Calculated properties

formula & case & method & remark & relative energy of the transition state (zero: separated neutral dangling bond and H$_2$S gas molecule) [eV] \\
\hline
Si-centred dangling bond with C₃ back-bonds near the nitrogen-incorporated SiO$_2$/4H-SiC polar-face interfaces & 0.7 Å into the 4H-SiC from interface 1, the Si face, (0001), of 4H-SiC against nitrided SiO2, total charge 0, reaction: Si• + H2S → Si-SH + H & r2SCAN & one path at one site in one model; the bonds that change differ from those named; a doubtful saddle; no saddle lies above both ends; not checked against measurements & 0.82 \\